DFT results

amorphous SiO2 with 4.1 OH per nm², pentakis(dimethylamido)tantalum adsorbed on a full inhibitor layer of acetic acid (bound by AcOH + OH* → C2H3O2* + H2O; 3.4 per nm²), less one molecule per cell,, 1.45 nm² cell, gas at 10 Pa / transition-state theory on r2SCAN+rVV10 (remark: not checked against measurements; one patch of a glass that a learned potential made; the slab has a lower form; with estimated vibrations) / log10 of the equilibrium fractional coverage by the intact molecule, ignoring reactions (250 °C): -8.8